Simulation summary

| compound | system | functional | remark | result |
|---|---|---|---|---|
| a shorted capacitor of wurtzite Ga0.67Sc0.33N (0001) between N-ended TiN(111) electrodes | 8 cation planes thick, ordered alloy with zigzag chains of the rarer cation, rock-salt TiN strained to fit the film, abrupt single-domain model, at the interface that the polarization points toward | r²SCAN+rVV10 | not checked against measurements | areal number density of film Ga to electrode N contacts 3.5 per nm²; minimum d(Ga–N) across the interface (film Ga, electrode N) 2.01 Å; average contact length d_avg from gallium in the film to nitrogen in the electrode 2.01 Å; areal number density of film Sc to electrode N contacts 10.6 per nm²; minimum d(Sc–N) across the interface (film Sc, electrode N) 2.35 Å; average contact length d_avg from scandium in the film to nitrogen in the electrode 2.36 Å |
| a shorted capacitor of wurtzite GaN (0001) between N-ended ZrN(111) electrodes | 8 cation planes thick, rock-salt ZrN strained to fit the film, abrupt single-domain model, at the interface that the polarization points toward | r²SCAN+rVV10 | not checked against measurements | areal number density of film Ga to electrode N contacts 11.4 per nm²; minimum d(Ga–N) across the interface (film Ga, electrode N) 1.93 Å; average contact length d_avg from gallium in the film to nitrogen in the electrode 1.93 Å; areal number density of film Ga to electrode Zr contacts 34.2 per nm²; minimum d(Ga–Zr) across the interface (film Ga, electrode Zr) 3.51 Å; average contact length d_avg from gallium in the film to zirconium in the electrode 3.53 Å |